First-principles data

crystal & space group & functional & remark & average ε∞ & mean long-wavelength refractive index \\
\hline
Ba₂Se₃ & Cmc2₁ & PBEsol & doubtful & 9.764 & 3.125 \\